First-principles data

According to r2SCAN+rVV10, the (011) surface plane of C₆H₈Cl₂O₄Pb₂ (space group P2₁/c) (Cl termination above Cl, half a plane of Pb, H, HO, H₅O, C, PbH, C₃O, C, CO and Cl) has a surface energy of 0.4 J/m².